Simulation summary

When a (010)-oriented surface of Ge2BiSbTe5 (No. 8) (9.1 Å slab) is calculated with PBEsol, the surface formation energy is 0.3 J m-2.
We ran AM05 on a (101)-oriented surface of Na4SSe (No. 123) (15.3 Å slab) and found that its surface formation energy is 0.2 J m-2.
We ran PET-OMat-S (machine-learned potential) on a (010)-oriented surface of TiGeSi (No. 15) (8.4 Å slab) and found that its surface formation energy is 1.4 J m-2.
We ran PBE on a (11-20)-oriented surface of MgZnO2 (No. 166) (9.1 Å slab) and found that its surface formation energy is 1.7 J m-2.
When a (110)-oriented surface of ZnO (No. 216) (6.5 Å slab) is calculated with PBE, the surface formation energy is 0.9 J m-2.
We ran LDA on a (100)-oriented surface of β-Li2SO4 (8.1 Å slab) (remark: doubtful: it includes the strain energy of another functional's geometry) and found that its surface formation energy is 0.4 J m-2.
When a (100)-oriented surface of RuIr6 (No. 12) (12.7 Å slab) is calculated with PBEsol, the surface formation energy is 3.6 J m-2.
We ran PBE on a (100)-oriented surface of PtNiGeSi (No. 4) (14.6 Å slab) and found that its surface formation energy is 0.6 J m-2.
We ran PET-OMat-S (machine-learned potential) on a (11-20)-oriented surface of δ-AuSn (No. 194) (6.5 Å slab) and found that its surface formation energy is 0.6 J m-2.
When a (11-20)-oriented surface of wurtzite CdSe (6.4 Å slab) is calculated with PBEsol, the surface formation energy is 0.3 J m-2.
We ran PET-OMat-S (machine-learned potential) on a (11-20)-oriented surface of CdZnSSe (No. 156) (4.0 Å slab) and found that its surface formation energy is 0.2 J m-2.
When a (010)-oriented surface of GeSiO4 (No. 14) (6.6 Å slab) is calculated with SevenNet-0 (machine-learned potential), the surface formation energy is 0.8 J m-2.
When the (110) surface of TiNbSi4 (F222) (6.2 Å film) is calculated with PBEsol, the surface formation energy is 2.7 J m-2.
We ran PBE on a (100)-oriented surface of Pb2CdAs2 (No. 36) (4.5 Å slab) and found that its surface formation energy is 0.3 J m-2.
We ran PBEsol on the (111) surface of Ni (Fm-3m) (10.0 Å film) and found that its surface formation energy is 2.3 J m-2. As measured, Ni (Fm-3m) has a mean surface energy of 2.28 J/m².
We ran PET-OMat-S (machine-learned potential) on a (11-20)-oriented surface of L11 NiCu (No. 166) (6.3 Å slab) and found that its surface formation energy is 2.1 J m-2.
When a (11-20)-oriented surface of AgAl (No. 166) (10.4 Å slab) is calculated with EAM (force field), the surface formation energy is 1.1 J m-2.
When a (11-20)-oriented surface of TiTaAlC (No. 164) (7.7 Å slab) is calculated with SevenNet-l3i5 (machine-learned potential), the surface formation energy is 2.3 J m-2.
When the (11-20) surface of CdScInO4 (R3m) (8.7 Å film) is calculated with r²SCAN, the surface formation energy is 1.1 J m-2.
When a (101)-oriented surface of Th3Si2 (No. 127) (3.6 Å slab) is calculated with r²SCAN, the surface formation energy is 1.6 J m-2.
When a (11-20)-oriented surface of MoP (No. 187) (6.4 Å slab) is calculated with PBEsol, the surface formation energy is 2.7 J m-2.
When a (110)-oriented surface of Na2BrCl (No. 123) (11.5 Å slab) is calculated with PET-OMAD-S (machine-learned potential), the surface formation energy is 0.1 J m-2.
When a (100)-oriented surface of HfO2 (No. 137) (8.9 Å slab) is calculated with PBEsol, the surface formation energy is 1.6 J m-2.
When a (0001)-oriented surface of hcp Cu (10.6 Å slab) is calculated with PBE+D3(BJ), the surface formation energy is 2.2 J m-2. Measurements on Cu (Fm-3m) find a mean surface energy of 1.65 J/m² (solid-vapour).